Calculated properties

Crystal	Symmetry	System	Functional	Result
In3Zr	I4/mmm	(100)-oriented surface, 10.6 Å film	PBEsol	electronic DOS in a window of about ±0.2 eV centered on the Fermi energy 0.741 states/eV per atom
Ni4Cr	I4/m	(001)-oriented surface, 5.2 Å film	LDA	electronic DOS in a window of about ±0.2 eV centered on the Fermi energy 1.586 states/eV per atom; near-E_F spin polarization 33.01 %; maximum site-projected spin moment 2.343 Bohr magnetons